| crystal | case | method | distance from B to N (the 4th nearest N) [Å] | stretching force constant between B and N (the 4th nearest N) [eV/Å²] | distance from B to N (the 5th nearest N) [Å] | stretching force constant between B and N (the 5th nearest N) [eV/Å²] |
|---|---|---|---|---|---|---|
| beta-Si<sub>3</sub>N<sub>4</sub> | boron at an interstitial site, charge +1 | r2SCAN | 2.44 | -2.4 | 2.49 | -2.8 |